First-principles data

B2GP-PLYP-D3(BJ)//ωB97X-D3(BJ) run on gaseous Ir(thd)(CO), name: carbonyl(2,2,6,6-tetramethyl-3,5-heptanedionato)iridium (remark: not checked against measurements) finished: vertical IE = 7.58 eV, adiabatic ionization energy = 7.48 eV, vertical electron affinity (VEA) = 1.36 eV, adiabatic electron affinity (EA_a) = 1.78 eV, vertical photodetachment energy of the anion = 2.59 eV